Task: estimate the HSE06 result for the hafnium–magnesium complex (Hf_Zr–Mg_Zr) in monoclinic zirconia (charge -1, spin 1/2, about C1 symmetry, nucleus: Zr with 7 O at 2.03 to 2.25 Å, 2.2 Å from the atom with the most spin) (remark: this charge is never the stable one; the isotropic part is numerically unsure by about 3 MHz; the isotropic part lacks core polarization).
Answer: isotropic ⁹¹Zr HFCC 11.3 MHz

Q: What does ωB97M-V//r²SCAN+rVV10 give for SiMe3(NMe2) adsorbed on GaN(0001), with three F for every four top Ga atoms (undissociated, 0.95 molecules/nm²) (remark: not checked against measurements; the slab has an unscreened polarization field; a bond of the surface opens)?
A: The binding energy to the surface (negative if bound) is -2.06 eV.

Task: estimate the RPBE on r²SCAN geometries result for vacancy-mediated migration of calcium in RuTi [Pm-3m, no. 221] (Ca substituting for Ru together with an Ru vacancy as the initial state, whose lowest-energy solute-vacancy complex places Ca on an Ti site) (remark: not checked against measurements; a structure wasn't relaxed in its final electronic state; may not be converged with the cell's size; the host rearranges differently round the pair and the lone vacancy).
Answer: solute–vacancy binding energy (positive = attractive) 0.29 eV

Q: What does r²SCAN ΔSCF on HSE06 geometries give for a Ga atom (bonded to 3 N at 1.94 Å; 2.0 Å from the defect's centre; 1.0 Å into the Al0.25Ga0.75N from the interface at the N face (000-1) of GaN) at an N vacancy (charge +1; 1.6 Å into the Al0.25Ga0.75N from the interface at the N face (000-1) of GaN) in a stack of Al0.25Ga0.75N grown pseudomorphically on GaN(0001) (remark: atoms' shifts narrowly missed their lab check; one small model of the interface; the alloy is an ordered stand-in)?
A: The XPS binding-energy shift of Ga 2p from the same atom's defect-free value is 0.49 eV.

Q: What does transition-state theory on r²SCAN+rVV10 with PBEsol's prefactor give for a single Zn adatom on Ru(10-10) (remark: this method missed its lab check on barriers; the slab's magnetism may be an artefact)?
A: The single-path hopping rate in the most favourable direction at 25 °C is 2.3e+07 s⁻¹, the single-path hopping rate in the most favourable direction at 100 °C is 2.6e+08 s⁻¹, the single-path hopping rate in the most favourable direction at 250 °C is 4.2e+09 s⁻¹ and the single-path hopping rate in the most favourable direction at 400 °C is 1.9e+10 s⁻¹.

Q: What does r²SCAN give for interstitial bromine (Br_i) diffusion in purple plague [Fm-3m, no. 225] (remark: not checked against measurements; the lowest interstitial has a host atom off its site, which may take a high barrier to reach; in the undisturbed crystal it would dissolve less, bind to vacancies much more strongly and perhaps move faster; the barrier differs much at the rougher settings that chose the path; reaching this path from the most stable site may cost more)?
A: The 3D migration energy barrier Em without zero-point correction is 0.77 eV and the ZPE-corrected migration barrier for 3D diffusion is 0.77 eV.

Q: What does r²SCAN ΔSCF on r²SCAN+rVV10 geometries give for a surface Ti atom (bonded to 8 Si, and to Cl of the adsorbate; 0.1 Å above the adsorbate-free surface's top heavy atom; one of 2 alike) beside intact adsorbed MoCl5 on bare C54-TiSi2(001) (coverage 0.64 per nm²) (remark: its lab check passed, but had no case like this; the thin slab distorts; the surface is metastable, as it has a lower form; at best metastable, as a reacted form is lower)?
A: The Ti 2p3/2 BE shift from the substrate line (initial-state part only) is 1.06 eV.

Task: estimate the PBEsol result for perovskite BaZrO3 with 1 Bi for Ba and 1 Li for Ba in 8 formula units (lowest arrangement found, stress-free, space group P4mm, pseudocubic axes a ≤ b ≤ c, single domain at 0 K and fixed strain) (remark: the same calculation in r2SCAN+rVV10 missed its lab check; the cell is polar, so this may be a frozen ferroelectric's response).
Answer: ⟨εs⟩ 38.1, static dielectric constant ε0 in the a direction 39.7, static dielectric constant along b 39.7 and static dielectric constant along c 35.0

Task: estimate the r²SCAN+rVV10//rev-vdW-DF2 result for bromine transfer from CH3Br* to the Sc/Si-terminated ScSi(010) surface (c < a < b axis convention) to give CH3* and Br* (remark: the same calculation in rev-vdW-DF2 missed its lab check).
Answer: forward activation barrier from the adsorbed reactant 0.04 eV and transition-state energy referenced to the vapour-phase reactant -0.69 eV

Q: What does ωB97M-V//ωB97X-D3(BJ) give for the gas-phase ion-pair formation e⁻ + SbMe2(NEt2) → SbMe(NEt2)⁺ + CH3⁻ + e⁻ (remark: not checked against measurements)?
A: The reaction threshold energy from thermochemistry at 0 K is 8.67 eV.

Q: What does r²SCAN on HSE06 geometries give for the magnesium–nitrogen complex (Mg_Hf–N_O) in monoclinic hafnium oxide (charge 0, spin 1/2, on the O site with 3 Hf at a mean 2.08 Å, about C1 symmetry, nucleus: N with 1 O at 1.37 Å, 2 Hf at 2.21 to 2.24 Å and 1 Mg at 2.37 Å, part of the defect and with the most spin) (remark: in a test radical the isotropic part was over 25% off the all-electron value)?
A: The ¹⁴N Fermi contact hyperfine constant is 52.4 MHz and the nitrogen-14 anisotropic hyperfine parameter (A∥ − a)/2 is 37.0 MHz.

Q: What does r²SCAN on r²SCAN+rVV10 geometries give for a surface O atom (bonded to 2 Sn, and to Zn of the adsorbate; 0.7 Å below the adsorbate-free surface's top heavy atom) beside the adsorbed product of the step O-ZnEt* + H2O → O-Zn(OH)* + C2H6 (earlier: ZnEt2 binds at O-H and loses Et as C2H6) on hydroxylated rutile SnO2(110), with 4.7 terminal OH and 4.7 bridging OH per nm² (coverage 0.78 per nm²) (remark: the product may have lower forms)?
A: The ground-state QTAIM charge of O is -1.26 e and the net Bader charge of the core-ionized oxygen atom, core-hole charge included is -0.78 e.

Task: estimate the r²SCAN+rVV10//rev-vdW-DF2 result for the dissociation of adsorbed MoO2F2 into adsorbed MoOF2 and O on Zn-precovered Mo(110) (14.3 Zn atoms per nm²) (simulation cell of 1.12 nm² in the surface plane) (remark: the same calculation in rev-vdW-DF2 missed its lab check on clean surfaces' barriers; the barrier may be too high, as the path starts above the reactants' lowest state; the clean surface was searched harder than the layer).
Answer: ΔETS relative to the clean surface (gas-phase reference for both) 4.37 eV

Q: What does r²SCAN give for an O atom (bonded to 2 In and 2 Zn; 2.89 Å from the defect) at interstitial H (charge -1; as a hydroxyl; nearest metals Zn at 2.1 Å, Zn at 2.4 Å, In at 2.7 Å, In at 2.8 Å and In at 2.9 Å) in amorphous indium zinc oxide with an atomic In:Zn ratio of 2:1 (remark: such values missed their lab check; a learned potential made the glass; it may ionize in a larger cell; metals trap two of the electrons, and in HSE06 such forms are almost never as stable as charge +1)?
A: The ¹⁷O quadrupolar coupling constant C_Q is -1.74 MHz and the quadrupolar asymmetry parameter ηQ is 0.50.

Task: estimate the r²SCAN+rVV10 result for the reaction Ni* + 2 Cl* + 2 C2H6(g) → Ni(C2H5)2(g) + 2 HCl(g) at the added Ni atom (originally bonded to 4 Cl) on NiCl2(10-14) carrying one additional NiCl2 formula unit (lateral cell area of 1.44 nm²) (remark: this method missed its lab check on which materials etch).
Answer: overall energy of reaction per atom etched 4.45 eV

Q: What does optB88-vdW//rev-vdW-DF2 give for the reaction O2* → 2 O* on Rh(111) precovered with 9.9 CO per nm² (1.01 nm² cell) (remark: the same calculation in rev-vdW-DF2 missed its lab check on clean surfaces' barriers)?
A: The forward activation barrier from the adsorbed reactant is 0.16 eV, the reverse activation barrier from the separately adsorbed products is 2.46 eV and the ΔETS relative to the clean surface (gas-phase reference for both) is 0.72 eV.

Q: What does r²SCAN give for the magnesium–hydrogen complex (Mg_Al–H_i) in rhombohedral perovskite lanthanum aluminate (charge 0, C1 symmetry, local vibrational mode: the highest of 4, mainly a stretch of O-H) (remark: may depend on the cell's size and k-points; rough, as the stretch pulls hard on its neighbours)?
A: The H→D isotope shift of the defect's harmonic vibrational frequency is -848.5 cm^-1, the harmonic isotopic frequency ratio ω_H/ωD (D substituted for the H atom of the defect) is 1.369 and the Δω_harm (¹⁶O → ¹⁸O at an O site 0.99 Å from the defect H) is -11.5 cm^-1.

Q: What does r²SCAN ΔSCF on r²SCAN+rVV10 geometries give for a C atom (bonded to H and 2 C; one of 5 alike) of intact adsorbed benzaldehyde on dehydrated a-SiO2 (strained, exposed Si sites, 1.4 free OH nm⁻²) (coverage = 0.69/nm2) (remark: not checked against measurements; one small patch, and a learned potential made the glass; the surface is metastable, as it has a lower form; at best metastable, as a reacted form is lower; less sure, as electrons probably drifted into a level that the hole pulls down)?
A: The core-level C 1s binding-energy shift (relative to C bonded to H and 2 C in gaseous benzaldehyde, a mean over 5 such atoms) is 0.49 eV and the final-state (screening) part of the C 1s shift (relative to C bonded to H and 2 C in gaseous benzaldehyde, a mean over 5 such atoms) is -0.85 eV.

Q: What does DD-RSH-CAM give for platinum at the aluminum position (Pt_Al) in alpha-aluminum fluoride [R-3c, no. 167] (remark: this charge state isn't settled)?
A: The minimum Pt–F interatomic distance in charge state 0 is 1.93 Å, the distance of the Pt atom from the lattice site, charge 0 is 0.00 Å, the minimum Pt–F interatomic distance in charge state -1 is 2.11 Å, the distance of the Pt atom from the lattice site, charge -1 is 0.00 Å, the minimum Pt–F interatomic distance in charge state -3 is 1.95 Å and the distance of the Pt atom from the lattice site, charge -3 is 1.33 Å.

Task: estimate the HSE06 result for the calcium interstitial (Ca_i) in silicon-I (charge 0, spin 1, about C3v symmetry, nucleus: Si with 4 Si at 2.34 to 2.49 Å and 1 Ca at 2.82 Å, 2.82 Å from the atom with the most spin, mean of 3 alike) (remark: probably depends on the cell's size; the isotropic part lacks core polarization).
Answer: isotropic HFCC of ²⁹Si 2.15 MHz and anisotropic HF interaction constant b for ²⁹Si (defined by A∥ = a + 2b) -0.90 MHz

Q: What does r²SCAN with semicore states give for an O atom (bonded to 2 In and 1 Ga at 1.80 to 2.16 Å) in amorphous indium gallium oxide with an atomic In:Ga ratio of 1:2 (defect-free quenched configuration #4) (remark: such values missed their lab check; a learned potential made the glass)?
A: The ¹⁷O quadrupolar coupling constant C_Q is 4.30 MHz.

Task: estimate the RPBE on r²SCAN geometries result for Cr solute in molybdenum phosphide [P-6m2, no. 187] (rich limits from the elemental reference phases or the onset of spontaneous vacancy formation, neglecting secondary compound phases) (remark: not checked against measurements).
Answer: activation energy for interstitial diffusion at equilibrium under Mo-rich conditions, referenced to the most stable site 5.07 eV and activation energy for interstitial diffusion at equilibrium under P-rich conditions, referenced to the most stable site 6.32 eV

Task: estimate the r²SCAN+rVV10//rev-vdW-DF2 result for gaseous Sn3(Me)6S3 in the saturated vapor over solid Sn3(Me)6S3 (molecular solid crystallizing in P21/c, primitive cell containing 8 formula units) (remark: the same calculation in rev-vdW-DF2 missed its lab check on differences between like compounds; melting and decomposition are ignored).
Answer: mole fraction at the temperature giving a vapor pressure of 1 Torr 1

Task: estimate the RPBE//r²SCAN+rVV10 result for the reaction La* + 3 Cl* + SMe2(g) → La vacancy + LaCl3(SMe2)(g) at a top La atom (originally bonded to 8 Cl) on LaCl3 (10-10) surface (lateral cell area of 1.96 nm²) (remark: not checked against measurements).
Answer: overall energy of reaction per atom etched 1.52 eV

Task: estimate the ωB97X-D3(BJ) result for the gas-phase reaction SiH(CH3)2(OCH3) + CH3OH → SiH(CH3)(OCH3)2 + CH4.
Answer: ΔS‡ (298 K, 1 bar, singlet path, vs. separated reactants) -178.3 J/(mol K) and change in zero-point energy on going from the free reactants to the singlet transition state -3.1 kJ mol⁻¹

Task: estimate the r²SCAN result for c-SrTiO3:Sb (Pm-3m) with Sb_Ti on 6.25% of Ti sites, 1.0×10²¹ cm⁻³ (periodic array of neutral dopants, at the undoped r2SCAN lattice, site symmetry m-3m) (remark: not checked against measurements; forms that distort the whole host were lower).
Answer: mean nearest-neighbour distance of antimony 1.953 Å, Sb offset from the regular lattice position 0.00 Å and mean nearest-neighbour distance at the substitution site in the pristine host 1.953 Å

Q: What does r²SCAN give for heavily doped CdTe (F-43m) with 6.25% substitution of Cd by Na ([Na] = 9.0×10²⁰ cm⁻³) (non-SOC calculation, ordered array of charge-neutral dopants, undoped r2SCAN+rVV10 cell parameters) (remark: not checked against measurements)?
A: The EV(doped) − EV(undoped) with the host cores aligned is 0.064 eV, the spectral weight retained by the valence band edge is 97 %, the sodium character of the valence band edge is 0.1 %, the conduction-band shift ΔEc relative to the undoped crystal, aligned at the host cores is 0.196 eV, the spectral weight retained by the conduction band edge is 94 % and the Na share of the CB edge is 0.4 %.

Task: estimate the ωB97M-V/SMD//B3LYP-D4 result for the aqueous cleavage of the Si-Cl bond of Si(SiH3)3-Cl (a cluster model of silicon after a halogen's etch) by F⁻ (1 further explicit water, etchant at 1 mol/L, associative path) (remark: this method missed its lab check; no saddle was found, so a constrained structure stands in for it; with so few waters the separated reactants lie too high, so the etchant seems too reactive).
Answer: ΔE_elec of TS1 (Si-F formation) vs. separated reactants -23.5 kJ mol⁻¹ and ΔE_elec of the Si–Cl bond-breaking transition state TS2 vs. separated reactants -115.0 kJ mol⁻¹

Task: estimate the PBE0-D3(BJ)/SMD//B3LYP-D4 result for the aqueous cleavage of the Si-N bond of Si(NHSiH3)F2-NHSiH3 (a cluster model of silicon nitride) by HF with HCl (3 further explicit waters, etchant at 1 mol/L, its parts already together, an alternative to the lowest path found, associative path) (remark: this method missed its lab check; ωB97M-V's Si-N barriers are far below those from measured etch rates).
Answer: Gibbs free energy barrier at 25 °C (largest rise from the reactants or any preceding minimum) 54.0 kJ mol⁻¹

Task: estimate the DD-PBE0 on HSE06 geometries result for the aluminum–oxygen complex (Al_Si–O_C) in 4H-silicon carbide (4H polytype, charge 0, spin 1/2, on the hexagonal site of C and the quasi-cubic site of Si, about C1 symmetry, nucleus: Si with 4 C at 1.87 to 1.89 Å, 2.9 Å from the atom with the most spin, the 3rd highest in isotropic coupling's size of 3 such) (remark: the isotropic part lacks core polarization).
Answer: isotropic HFCC of ²⁹Si -28.3 MHz and anisotropic HF interaction constant b for ²⁹Si (defined by A∥ = a + 2b) -2.14 MHz

Q: What does rev-vdW-DF2 give for the activated complex for oxygen diffusion into the (110) face of NiAl terminated by aluminum and nickel (O adlayer at 5.7 atoms nm⁻², 4 per cell, its weakest-bound atom between the most stable site no deeper than 2.15 Å and the most stable site 2.15–4.3 Å deep, other adatoms left on the surface)?
A: The vertical position of O above the clean surface's outermost atoms is -1.92 Å, the shortest O–Ni distance is 1.91 Å, the shortest O–Al distance is 1.97 Å, the minimum separation between this O and the remaining O adatoms is 3.24 Å and the Bader effective charge of O is -1.62 e.

Q: What does PBEsol on HSE06 geometries give for an O vacancy (charge 0; 4.5 Å into the orthorhombic Hf0.5Zr0.5O2 from the interface; nearest its centre are Hf at 2.1 Å, Zr at 2.1 Å and Hf at 2.3 Å) in a stack of o-phase Hf0.5Zr0.5O2(100) on an amorphous SiO2 layer (remark: atoms' shifts narrowly missed their lab check; one small model of the interface; the alloy is an ordered stand-in)?
A: The initial-state Hf 4f binding energy shift due to the defect, for a single atom 2.1 Å from the defect centre is 0.12 eV, the initial-state Zr 3d binding energy shift due to the defect, for a single atom 2.1 Å from the defect centre is -0.24 eV, the initial-state Hf 4f binding energy shift due to the defect, for a single atom 2.3 Å from the defect centre is -0.13 eV, the initial-state O 1s binding energy shift due to the defect, for a single atom 2.5 Å from the defect centre is 0.13 eV, the initial-state O 1s binding energy shift due to the defect, for a single atom 2.7 Å from the defect centre is 0.12 eV and the defect-induced ΔEB(O 1s) (initial state, averaged over 4 atoms 2.8 Å from the defect center, lower of 2 distinct values there) is 0.06 eV.